Calculated properties

Crystal; Space group; Method; Computed bandgap [eV]
Sc2InN3 (scandium indium nitride); P-3m1, No. 164; GGA-PBE; 1.03